DFT results

1. slab model of the monoclinic ZrO<sub>2</sub> (111) surface (P21/c, free-standing, 6 cation layers), 2 Zr of the second cation layer replaced by Gd, with 1 O vacancy, per 49 Å² cell, no adsorbates: LDA on r2SCAN+rVV10 geometries (remark: not checked against measurements) solution energy (taking up bixbyite Gd2O3 and giving off monoclinic ZrO2) 0.060 eV per Gd, change on doping in the vacuum-level step (face near the dopants minus far face) -0.66 eV
2. substrate-free Hf<sub>0.5</sub>Zr<sub>0.5</sub>O<sub>2</sub> film 6 cation layers thick, cut parallel to the (101) plane of the tetragonal P42/nmc crystal, indexed on a 3.6 × 3.6 × 5.2 Å cell, Hf and Zr in alternate planes, with 2 H2O taken up on each face, doped with 2 Gd for Hf and 1 O vacancy per 45 Å² cell, dopants in the middle layers: r2SCAN on r2SCAN+rVV10 geometries (remark: not checked against measurements) solution energy (taking up bixbyite Gd2O3 and giving off monoclinic HfO2) -0.305 eV per Gd